Simulation summary

Within r2SCAN, ScTi2N2 (Immm) is found to have a maximum phonon frequency ω_max at the Gamma point (no NAC) of 566 1/cm, a lowest optic-mode frequency ω_opt,min of 239 1/cm and a root-mean-square vibrational frequency of 394 1/cm.
Ba2As2O7 (P-1) was studied in r2SCAN, where its maximum phonon frequency ω_max at the Gamma point (no NAC) equals 902 1/cm, its Raman scattering efficiency of the strongest peak in the 120–400 cm⁻¹ range equals 22.5 10⁻⁹ per cm and steradian, its integrated intensity of the strongest Raman peak between 120 and 400 cm⁻¹ relative to the whole spectrum equals 5 % and its differential Raman cross-section per unit volume summed over all non-LO lines between 120 and 400 cm⁻¹ equals 172.1 10⁻⁹ per cm and steradian.
Within r2SCAN, LiKS (P4/nmm, no. 129) is found to have a maximum phonon frequency ω_max at the Gamma point (no NAC) of 408 1/cm, a Raman scattering efficiency of the strongest peak in the 700–1400 cm⁻¹ range of 0.0 10⁻⁹ per cm and steradian and a differential Raman cross-section per unit volume summed over all non-LO lines between 700 and 1400 cm⁻¹ of 0.0 10⁻⁹ per cm and steradian.